At the optB88-vdW level, Nb$_3$Ru(100) surface (Immm) (9.6 Å film) shows an E$_{vac}$ − E$_F$ of 4.3 eV. According to PBEsol, substitutional chromium on the manganese site (5-fold site) in Mn$_4$N$_3$ (I4/mmm) (1 in 20) has a DOS within ~0.4 eV of E$_F$ of 0.626 states/eV per atom, a near-E$_F$ spin polarization of 18.53 %, a total magnetization of the cell of 2.784 Bohr magnetons and a largest atomic spin magnetic moment of 2.506 Bohr magnetons. According to PBEsol, a neutral O vacancy in Ca7In3O2 (Cmmm) (24-atom cell) (remark: doubtful: it relaxed to a cell whose proportions differ from the given one's by over 8%) has a DOS within ~0.4 eV of E$_F$ of 0.439 states/eV per atom. At the rMS-RPBEl level, Rh$_2$WO$_6$(001) surface (P4$_2$/mnm) (13.5 Å film) (remark: doubtful: it includes the strain energy of another functional's geometry) shows a surface energy σ of 1.3 J/m². According to MACE-MPA-0 (machine-learned potential), substitutional lanthanum on the niobium site in WC-type niobium mononitride (1 in 18) has an energy of substitution of 2.5 eV. According to r2SCAN, a neutral N vacancy (site 3 of 4) in Nb3VN4 (P3m1) (32-atom cell) has a DOS within ~0.4 eV of E$_F$ of 0.536 states/eV per atom. At the PBEsol level, substitutional aluminum on the germanium site in Ca$_2$GeO$_4$ (dicalcium germanate) (Fddd) (1 in 6) shows a total magnetization of the cell of 1 Bohr magnetons and a largest atomic spin magnetic moment of 0.155 Bohr magnetons. At the optB88-vdW level, a neutral boron interstitial in Ca$_2$Pt$_3$AuGe$_4$ (P-4m2) (30-atom cell, from the pure elements) (remark: doubtful: it includes the strain energy of another functional's geometry) shows a formation energy of 2.1 eV. According to LDA, Ti$_4$Pd$_4$Au$_3$(001) surface (I4/mmm) (15.7 Å film) (remark: doubtful: it includes the strain energy of another functional's geometry) has a surface energy σ of 2.5 J/m². According to PET-OMat-S (machine-learned potential), a neutral palladium monovacancy in La$_2$PdZn (P2$_1$/m) (32-atom cell, from the pure elements) has a formation energy of 2.2 eV. Measurements on bulk ZnTe (F-43m) find a band gap of 2.26 eV (bulk). At the HSE06 level, a (100)-oriented surface of ZnTe (zinc telluride) (P4$_2$/mnm) (18.5 Å film) shows a calculated smallest direct gap of 2.471 eV. According to r2SCAN, P substituting for Si in GeSiCSn (Pmc21) (1 in 8) has an energy of substitution of 0.9 eV.